Crystal, Space group, System, Method, Remark, Result, experimental value
tetragonal ZrAl2BaO6, P4/mmm, under 5 GPa, GGA-PBE, -, volume per atom 11 A^3/atom, -
C14 Laves phase Cr2Ti, -, -, r²SCAN, -, E_form 0.1 eV per atom, -
tetragonal MoW2Nb, P4mm, -, r²SCAN, doubtful: it includes the strain energy of another functional's geometry, E_form -0.1 eV per atom, -
NaCl-type LiH, -, under +1.8% shear between [110] and [001], GGA-PBEsol, -, static relative permittivity 14, "unstrained LiH (Fm-3m): static permittivity = 13.2 (298 K, lithium-6 isotope)"
orthorhombic InTlPAs, Pmm2, -, PET-OMat-S (machine-learned potential), -, bulk modulus K 46 GPa, -
VHfS2Se2, P-3m1, -, WC, -, computed band gap 0.0 eV, -
hexagonal Sn, P63/mmc, -, GGA-PBEsol, -, density ρ 5.657 g cm⁻³; mean distance to the closest neighbouring atom 2.824 Å; unit-cell parameter a 4.616 Å; c lattice constant 15.10 Å; mean distance d_avg of the 4 nearest atoms from the Sn site 2.829 Å, "Sn (white, I41/amd): density = 7298 kg/m³, or 7.298 g/cm³ (293 K)"
orthorhombic PdPtFe2, Cmmm, under 2 GPa, GGA-PBEsol, -, net magnetization 1.6 Bohr magnetons per atom, -